amorphous SiO2 with 4.1 OH per nm², (cyclopentadienyl)tris(dimethylamido)hafnium adsorbed on a full inhibitor layer of HCOOH (bound by HCOOH + OH* → CHO2* + H2O; 4.1 per nm²), 1.45 nm² cell / optB88-vdW//r2SCAN+rVV10 (remark: not checked against measurements; one patch of a glass that a learned potential made; the slab has a lower form) / energy of molecular adsorption, with negative values meaning bound: -0.89 eV
amorphous Al2O3 with 7.2 OH per nm², MoF6 adsorbed on a full inhibitor layer of acetic acid (bound by AcOH + OH* → C2H3O2* + H2O; 5.4 per nm²), less one molecule per cell,, 1.11 nm² cell / optB88-vdW//r2SCAN+rVV10 (remark: not checked against measurements; one patch of a glass that a learned potential made; the reference layer relaxed to a lower form; the slab has a lower form) / energy of molecular adsorption, with negative values meaning bound: -0.65 eV
amorphous Si3N4 with 4.3 NH2 and 4.3 NH per nm², HfCl4 adsorbed on a full inhibitor layer of benzenethiol (bound by PhSH + NH2* → C6H5S* + NH3; 3.4 per nm²), less one molecule per cell,, 1.16 nm² cell / HSE06-D3(BJ)//r2SCAN+rVV10 (remark: not checked against measurements; one patch of a glass that a learned potential made; the slab has a lower form) / energy of molecular adsorption, with negative values meaning bound: -1.55 eV
bare W(110), tetrakis(dimethylamido)hafnium adsorbed on a full inhibitor layer of 1,2,4-triazole (bound by triazole → C2H3N3*; 2.7 per nm²), less one molecule per cell,, 1.48 nm² cell / optB88-vdW//r2SCAN+rVV10 (remark: not checked against measurements) / energy of molecular adsorption, with negative values meaning bound: -1.81 eV
bare Ru(0001) surface, C6H6 adsorbed, 1.01 nm² of surface per supercell / rev-vdW-DF2//r2SCAN+rVV10 (remark: this method missed its lab check on desorption) / energy of molecular adsorption, with negative values meaning bound: -2.39 eV
amorphous HfO2 with 6.7 OH per nm², MoO2Br2 adsorbed, 1.19 nm² cell / rev-vdW-DF2//r2SCAN+rVV10 (remark: not checked against measurements; one patch of a glass that a learned potential made) / energy of molecular adsorption, with negative values meaning bound: -1.56 eV
bare TiN(100) surface, bis(tert-butylimido)bis(dimethylamido)molybdenum adsorbed on a full inhibitor layer of butanal (bound by butanal → C4H7O* + ½ H2; 5.6 per nm²), less one molecule per cell,, 1.78 nm² of surface per supercell / rev-vdW-DF2//r2SCAN+rVV10 (remark: not checked against measurements) / energy of molecular adsorption, with negative values meaning bound: -0.66 eV